Simulation summary

| compound | space group | case | functional | remark | result |
|---|---|---|---|---|---|
| the reaction SiH3CH3* → SiH2CH3* + H* on Si-terminated NbSi2(10-12) precovered with 3.9 N(CH3)2 per nm² | - | 1.53 nm² cell | harmonic transition-state theory on r²SCAN+rVV10//rev-vdW-DF2 | the same calculation in rev-vdW-DF2 missed its lab check on clean surfaces' barriers; the layer rearranges into a higher form than its reference, and a lower one may exist; any barrier to entering the layer is left out | base-10 logarithm of the reaction probability per incident gas molecule at 300 °C, if not blocked by the layer -2.6 |
| H elimination from adsorbed Rh(hfac)(CO)2, Rh(hfac)(CO)2* → Rh(CF3C(O)CC(CF3)O)(CO)2* + H*, on Rh(111) at an B precoverage of 23.5 nm⁻² | - | 1.57 nm² cell, hfac: hexafluoroacetylacetonate | harmonic transition-state theory on rev-vdW-DF2 | this method missed its lab check on clean surfaces' barriers; the surface itself rearranges; the layer has a lower arrangement that the search missed; the barrier may be too high, as the path starts above the reactants' lowest state; the layer rearranges into a higher form than its reference, and a lower one may exist; the search may have missed a lower arrangement of the layer; only an estimate, as no saddle converged; may be too fast, as any rise to the separated fragments isn't counted | log10 k_fwd (s⁻¹) at 200 °C -5.3; log10 k_fwd (s⁻¹) at 300 °C -1.9; log10 k_fwd (s⁻¹) at 400 °C 0.6 |
| T-phase (P42/nmc) HfO2 (112) film with 8 layers of metal ions and vacuum on both sides | - | 1 adsorbed HF per face per 36 Å² surface unit cell, indices based on a 3.6 × 3.6 × 5.2 Å unit cell | one-shot HSE06 on r²SCAN+rVV10 orbitals and geometries | not checked against measurements; the bare film is only metastable; it may have no barrier to the lower form; only metastable | adsorption energy per HF relative to the bare film (negative if favorable) -3.098 eV |
| zincblende gallium phosphide | - | cerium dopant on a gallium site (CeGa) | DFT-HSE06 | less sure for a partly filled d or f shell; not checked against measurements | transition level ε(+/0) measured from the VBM 0.29 eV; transition level ε(+/0) measured down from the CBM 1.97 eV |
| interstitial H in amorphous In-Al-Zn-O with an In:Al:Zn atomic ratio of 3:1:2 | - | model 1 (154 atoms/cell) | r²SCAN + transition-state theory | a learned potential made the glass; the activation energy is too high, to judge by measurements on In-Ga-Zn oxides | activation energy of diffusion for the defect in the +1 charge state, 100–400 °C 1.27 eV; log10 of the diffusion pre-exponential factor D0 in cm²/s, charge state +1, 100 to 400 °C -1.3 |
| m-HfO2(-111) fluorinated to 18.3 F per nm² | - | reaction Hf(NH2)2* + F* + NH3(g) → Hf(NH2)3* + HF(g) at a top Hf atom (originally bonded to 6 F; already out on the surface, 6.3 Å from its lattice site), 1.31 nm² cell of a rebuilt version of the surface | HSE06-D3(BJ)//r²SCAN+rVV10 | not checked against measurements; the surface has many rebuilt forms, and lower ones may exist; the surface is metastable, as it has a lower form | ΔE_rxn for the ligand-uptake step 0.54 eV |
| Al(C2H5)2Cl adsorbed on Al/Rh-terminated RhAl(110) | - | - | r²SCAN+rVV10//rev-vdW-DF2 | the same calculation in rev-vdW-DF2 missed its lab check on binding energies | harmonic Gibbs free energy of adsorption at 10 Pa and 400 °C -0.05 eV |
| Al at the coincidence interface of Ru(0001) with Ti(0001) | - | one solute atom per 1.01 nm², matched at 16:13 surface cells, rotated by 13.9°, Ti strained by 2.2% and 2.2% | DFT-PBEsol | the same calculation in r2SCAN missed its lab check; an idealized interface, with no sites tried inside the Ti; the conductor would break within itself first | Rice-Wang change in cleavage work per impurity atom (negative when embrittling), impurity left on the Ru side of the cleaved interface -0.81 eV |
| aqueous cleavage of the Sn-O bond of Sn(CH3)(OH)2-OSn(OH)2CH3 (a cluster model of a tin-oxo resist) by oxalic acid | - | with 3 extra explicit water molecules and 1 M etchant, route where the new group first attaches to the metal | B3LYP-D4/C-PCM | this method missed its lab check; the metal has fewer neighbors than in many solids, so may react far more easily than its film; the metal may hold too few waters; ωB97M-V's barriers on metals are below measured ones; forms with a further bridge, which can be much lower, were left out | increase in Gibbs energy at 25 °C across the pair of points setting the barrier in ωB97M-V 35.4 kJ/mol |
| bare RuAl(110) | - | C atom (bonded to H and 2 C) of intact adsorbed NiCp2, coverage 1.00 per nm² | PBEsol ΔSCF on r²SCAN+rVV10 geometries | not checked against measurements; partly dissociated, with a bond stretched by over 18% | XPS chemical shift of C 1s vs. C bonded to 4 H in CH4(g) (adsorbate-free surface work function added) -2.40 eV |
| perovskite-phase SrZrO3 with Sn occupying 2 of the Zr sites in 8 formula units | - | one quasirandom cell at its zero-stress lattice parameters, P21/m space group, pseudocubic axes ordered a ≤ b ≤ c | PBEsol on r²SCAN+rVV10 geometries | not checked against measurements | a-axis Born effective charge averaged over the Sr atoms 2.46 e; ⟨Z*bb⟩ of Sr 2.53 e; average dynamical effective charge of strontium in the c direction 2.52 e; a-axis Born effective charge averaged over the Sn atoms 4.38 e; ⟨Z*bb⟩ of Sn 4.54 e; average dynamical effective charge of tin in the c direction 4.61 e |
| In-Ga-Zn oxide (amorphous, 1:4:1 metal atomic ratio) | - | Ga atom (bonded to 4 O at 1.84 to 1.88 Å), sample 4, generated by quenching, no defect introduced | DFT-r2SCAN | such values missed their lab check; a learned potential made the glass | C_Q (e²qQ/h) of ⁷¹Ga -15.5 MHz; asymmetry parameter of the nuclear quadrupole interaction 0.65 |
| MoOCl3 adsorbed on Mo(110) precovered with 14.3 Zn per nm² | - | 1.12 nm² cell | r²SCAN+rVV10//rev-vdW-DF2 | the same calculation in rev-vdW-DF2 missed its lab check on clean surfaces; an adsorbed state may be short-lived; it may split as it lands | adsorption energy difference from the bare surface (positive if weaker) 3.48 eV |
| aqueous Sn(OH)3-OSn(OH)3 + HF2⁻ reaction (Sn–O cleavage, SnO2 cluster model) | - | no extra explicit H2O, [etchant] = 1 M, pathway where the new group coordinates to the metal first | LC-ωPBE-D3(BJ)/SMD//B3LYP-D4 | this method missed its lab check; includes the metal's uptake of water; the metal may hold too few waters; with so few waters the separated reactants lie too high, so the etchant seems too reactive; forms with a further bridge, which can be much lower, were left out | free-energy change from the separated reactants to the third intermediate at 25 °C (scissile bond intact, incoming non-water group coordinated to the metal) -84.7 kJ/mol; ΔG‡ of TS4 (Sn–O bond scission) measured from the separated reactants at 25 °C -43.9 kJ/mol |
| diamond (carbon) | - | substitutional nitrogen atom complexed with a substitutional sulfur atom (NC–SC), charge 0, spin 1/2, about Cs symmetry, nucleus: C with 3 C at 1.49 to 1.53 Å and 1 S at 1.77 Å, 1.77 Å from the atom with the most spin | PBEsol on HSE06 geometries | this charge is never the stable one | A_iso(¹³C) 143 MHz; dipolar ¹³C hyperfine coupling constant T (A∥ = a_iso + 2T) 8.97 MHz; N↑ − N↓ in the atom's Voronoi cell 0.088 electrons |
| wurtzite GaN | P63mc | Fe on Ga's site next to Li on Ga's site, charge -2, spin 5/2, about Cs symmetry, nucleus: Ga with 4 N at 1.88 to 1.99 Å, 3.14 Å from the atom with the most spin, mean of 2 alike | DFT-HSE06 | the isotropic part lacks core polarization | A_iso(⁶⁹Ga) 15.8 MHz; ⁶⁹Ga anisotropic hyperfine parameter b (A∥ = a + 2b) 1.43 MHz |